{"formula": "TiNiSi2", "sg": "Pmn21", "case": "+1.6% biaxial strain in the (001) plane, other dimensions held", "xc": "DFT (PBE)", "density of states within about 0.2 eV of the Fermi level [states/eV per atom]": 0.381}
{"formula": "VHfS2Se2", "case": "2D sheet, +1% uniaxial strain along a shortest lattice vector", "xc": "DFT (PBEsol)", "density of states within about 0.2 eV of the Fermi level [states/eV per atom]": 0.483, "spin polarisation near the Fermi level [%]": 78.23, "largest spin moment on one atom [μB]": 1.070, "energy relative to the unstrained cell [meV/atom]": 0.667, "uniaxial stress, positive in tension [N/m]": 0.695}
{"formula": "NiAs-type PtSn", "sg": "P63/mmc", "xc": "PW91", "density of states within about 0.2 eV of the Fermi level [states/eV per atom]": 0.400, "mean Fermi velocity [10⁵ m/s]": 9.113}
{"formula": "rock-salt ZrN", "sg": "Fm-3m", "case": "-1% biaxial strain in the (001) plane", "xc": "DFT (PBEsol)", "density of states within about 0.2 eV of the Fermi level [states/eV per atom]": 0.323, "mean Fermi velocity [10⁵ m/s]": 10.38, "energy relative to the unstrained cell [meV/atom]": 5.060, "mean in-plane stress, positive in tension [GPa]": -6.946}
{"formula": "yttrium nickel borocarbide", "sg": "I4/mmm", "xc": "r2SCAN+rVV10", "density of states within about 0.2 eV of the Fermi level [states/eV per atom]": 0.442}
{"formula": "HfZrNbN3", "sg": "I4mm", "xc": "DFT-LDA", "remark": "doubtful: the average over energy may be far from the value at the Fermi level itself, and can even change the other way", "density of states within about 0.2 eV of the Fermi level [states/eV per atom]": 0.323}
{"formula": "ZrTiN2", "sg": "R-3m", "xc": "PBE+SOC", "density of states within about 0.2 eV of the Fermi level [states/eV per atom]": 0.403}
{"formula": "ZrTi2N3", "sg": "I4/mmm", "xc": "DFT (PBEsol)", "density of states within about 0.2 eV of the Fermi level [states/eV per atom]": 0.371}
{"formula": "Cd7Sn", "sg": "P4/mmm", "xc": "DFT (PBEsol)", "density of states within about 0.2 eV of the Fermi level [states/eV per atom]": 0.363}
{"formula": "WRuO4", "sg": "Cmmm", "case": "-1.2% biaxial strain in the (001) plane", "xc": "r2SCAN meta-GGA", "density of states within about 0.2 eV of the Fermi level [states/eV per atom]": 0.481}
{"formula": "SrPbRu2O6", "sg": "I-42m", "case": "+2.4% biaxial strain in the (100) plane", "xc": "DFT (PBE)", "density of states within about 0.2 eV of the Fermi level [states/eV per atom]": 0.477, "spin polarisation near the Fermi level [%]": -34.33, "largest spin moment on one atom [μB]": 1.295, "energy relative to the unstrained cell [meV/atom]": 10.45, "mean in-plane stress, positive in tension [GPa]": 5.730}
{"formula": "HfAu2", "sg": "I4/mmm", "xc": "vdW-DF", "density of states within about 0.2 eV of the Fermi level [states/eV per atom]": 0.592, "mean Fermi velocity [10⁵ m/s]": 3.061}
{"formula": "TaWS2Se2", "sg": "P3m1", "case": "-3% biaxial strain in the (0001) plane", "xc": "PBE+D3(BJ)", "density of states within about 0.2 eV of the Fermi level [states/eV per atom]": 0.460, "energy relative to the unstrained cell [meV/atom]": 29.46, "mean in-plane stress, positive in tension [GPa]": -8.316}
{"formula": "Sn2SiGe3", "sg": "Imm2", "case": "-1% biaxial strain in the (001) plane", "xc": "rSCAN", "density of states within about 0.2 eV of the Fermi level [states/eV per atom]": 0.026}
{"formula": "LiBi", "sg": "P4/mmm", "case": "+2.4% uniaxial strain along [100], other dimensions held", "xc": "LDA (VWN)+SOC", "density of states within about 0.2 eV of the Fermi level [states/eV per atom]": 0.344, "mean Fermi velocity [10⁵ m/s]": 11.00}
{"formula": "Y3TlP4", "sg": "Pm-3m", "xc": "DFT (PBEsol)", "density of states within about 0.2 eV of the Fermi level [states/eV per atom]": 0.247}
{"formula": "CoPdMn", "sg": "I4mm", "xc": "DFT (PBE)", "remark": "not the ground state", "density of states within about 0.2 eV of the Fermi level [states/eV per atom]": 1.144, "mean Fermi velocity [10⁵ m/s]": 2.265, "spin polarisation near the Fermi level [%]": -64.11, "largest spin moment on one atom [μB]": 3.513}
{"formula": "Ag3Al4", "sg": "Amm2", "xc": "MS2", "density of states within about 0.2 eV of the Fermi level [states/eV per atom]": 0.300}
{"formula": "ZrNbIr2", "sg": "Pm", "case": "on the lattice of ZrNbNi2", "xc": "rSCAN", "density of states within about 0.2 eV of the Fermi level [states/eV per atom]": 0.550, "mean Fermi velocity [10⁵ m/s]": 4.720}
{"formula": "In2NP", "sg": "P3m1", "xc": "r2SCAN meta-GGA", "density of states within about 0.2 eV of the Fermi level [states/eV per atom]": 0.093}
{"formula": "IrPd2NiGe2", "sg": "P-4m2", "xc": "DFT (PBE)", "density of states within about 0.2 eV of the Fermi level [states/eV per atom]": 0.383}
{"formula": "NaTi2CAs", "sg": "P4mm", "case": "-3.6% uniaxial strain along [100], other dimensions held", "xc": "DFT (PBEsol)", "remark": "doubtful", "density of states within about 0.2 eV of the Fermi level [states/eV per atom]": 0.480}
{"formula": "Ni2GaAl", "sg": "P4/mmm", "xc": "DFT-LDA", "density of states within about 0.2 eV of the Fermi level [states/eV per atom]": 0.399, "mean Fermi velocity [10⁵ m/s]": 7.167}
{"formula": "SnZn3Te4", "sg": "P4/mmm", "case": "at 4 GPa", "xc": "r2SCAN meta-GGA", "density of states within about 0.2 eV of the Fermi level [states/eV per atom]": 0.252}